When face-centered cubic Pd is calculated with WC, the N(E) within ~0.2 eV of E_F is 2.224 states/eV per atom, the average v_F is 2.932 10⁵ m/s and the energy relative to bcc is -50.88 meV/atom.
When Lu2ZnGe2 (Immm, orthorhombic) (in the Lu2ZnSi2 lattice) is calculated with DFT (r2SCAN), the N(E) within ~0.2 eV of E_F is 0.542 states/eV per atom, the polycrystalline shear modulus in the Voigt-Reuss-Hill approximation is 65.22 GPa, the E_VRH is 163.5 GPa, the Poisson's ratio (Hill) is 0.253, the longitudinal sound velocity v_l (polycrystalline) is 4.461 km s⁻¹ and the speed of sound (shear waves, polycrystal) is 2.564 km s⁻¹.
When TiNiCo2 (P4/mmm) (at 5 GPa) is calculated with SCAN (remark: doubtful), the N(E) within ~0.2 eV of E_F is 0.384 states/eV per atom, the average v_F is 3.828 10⁵ m/s, the spin polarization near the Fermi level is -85.29 % and the largest single-site spin moment (m_max) is 1.345 μ_B.
We ran DFT (r2SCAN) on MgLa3N (Pmmm, orthorhombic) (-2% (010) biaxial strain) and found that its N(E) within ~0.2 eV of E_F is 0.963 states/eV per atom, its E_strained − E_unstrained is 5.281 meV/atom and its mean in-plane normal stress in the tension-positive convention is -1.480 GPa.
When MoCr2Ge (Ama2, orthorhombic) (pressurized to 9 GPa) is calculated with revTPSS, the N(E) within ~0.2 eV of E_F is 0.674 states/eV per atom.
When A15 Nb3Al (Pm-3n, cubic) (pressurized to 1.5 GPa) is calculated with DFT (PBEsol), the N(E) within ~0.2 eV of E_F is 1.507 states/eV per atom.
When ZrTi5AlAs2 (Amm2, orthorhombic) (in the Hf5ZrAlAs2 lattice) is calculated with hybrid DFT (HSE06), the N(E) within ~0.2 eV of E_F is 0.257 states/eV per atom.
We ran DFT (PBEsol) on Mg2CdSnSe4 (Pmm2) (on the lattice of Mg2PbSnSe4) and found that its N(E) within ~0.2 eV of E_F is 0.090 states/eV per atom.
We ran DFT (r2SCAN) on Sc2InP (R-3m, rhombohedral) and found that its N(E) within ~0.2 eV of E_F is 0.476 states/eV per atom and its average v_F is 5.012 10⁵ m/s.
When CrB-type WB (+2.4% (001) biaxial strain, out-of-plane dimension fixed) is calculated with DFT (PBEsol), the N(E) within ~0.2 eV of E_F is 0.445 states/eV per atom, the average v_F is 6.185 10⁵ m/s, the E_strained − E_unstrained is 28.52 meV/atom and the mean in-plane normal stress in the tension-positive convention is 17.33 GPa.
When LiCu3 (Pm-3m) is calculated with rev-vdW-DF2, the N(E) within ~0.2 eV of E_F is 0.323 states/eV per atom, the average v_F is 7.908 10⁵ m/s, the polycrystalline shear modulus in the Voigt-Reuss-Hill approximation is 38.39 GPa, the E_VRH is 101.8 GPa, the C11 is 123.1 GPa and the C12 is 84.60 GPa.
When Ir8Ni (I4/mmm) is calculated with SCAN, the N(E) within ~0.2 eV of E_F is 0.937 states/eV per atom.
We ran hybrid DFT (HSE06) on Tl2NbBr2I4 (I4/mmm, tetragonal) (remark: doubtful: a missing or small moment may come from starting with too little spin, or none) and found that its N(E) within ~0.2 eV of E_F is 0.456 states/eV per atom.
When FePtNiSi3 (Pmm2, orthorhombic) is calculated with DFT-LDA, the N(E) within ~0.2 eV of E_F is 0.650 states/eV per atom.
We ran vdW-DF2 on CoPtNi2Ge2 (P4mm) (on the lattice of PdPtNi2Ge2) and found that its N(E) within ~0.2 eV of E_F is 0.718 states/eV per atom, its spin polarization near the Fermi level is -57.30 % and its largest single-site spin moment (m_max) is 0.690 μ_B.
When HfZr3Mo2Si4 (Amm2, orthorhombic) (+1% (001) biaxial strain) is calculated with hybrid DFT (HSE06), the N(E) within ~0.2 eV of E_F is 0.272 states/eV per atom, the E_strained − E_unstrained is 3.687 meV/atom and the mean in-plane normal stress in the tension-positive convention is 3.408 GPa.
When Cs2La2Bi2S (I4/mmm) is calculated with hybrid DFT (HSE06), the N(E) within ~0.2 eV of E_F is 0.336 states/eV per atom.
We ran hybrid DFT (HSE06) on In3AlP4 (R-3m, rhombohedral) (uniaxially strained by +3% along [0001], zero transverse strain) (remark: doubtful) and found that its N(E) within ~0.2 eV of E_F is 0.332 states/eV per atom.
When Pt2Cu3Au3 (P2/m, monoclinic) (P2/m ordered phase, 53% dissimilar pairs) is calculated with DFT (PBEsol), the N(E) within ~0.2 eV of E_F is 0.400 states/eV per atom and the E − E(P2/m order, 67% unlike pairs) is 46.30 meV/atom.
When Sb4GaN4As (I-4m2, tetragonal) is calculated with MS0 (remark: doubtful), the N(E) within ~0.2 eV of E_F is 0.335 states/eV per atom.
When Ag2Cu2Zn (R-3m, rhombohedral) is calculated with optB88-vdW, the N(E) within ~0.2 eV of E_F is 0.273 states/eV per atom.
We ran hybrid DFT (HSE06) on cubic Nb3Sn (-1% (110) biaxial strain) (remark: doubtful: the cells may differ in a second way, such as a distortion that only some of them made, so their differences needn't come from the stated change) and found that its N(E) within ~0.2 eV of E_F is 0.887 states/eV per atom.
When YPb3 (Pm-3m, cubic) is calculated with rev-vdW-DF2 (remark: doubtful), the N(E) within ~0.2 eV of E_F is 0.562 states/eV per atom and the average v_F is 5.990 10⁵ m/s.
We ran MS1 on Sr2PtI (P2_1/m, monoclinic) and found that its N(E) within ~0.2 eV of E_F is 0.396 states/eV per atom.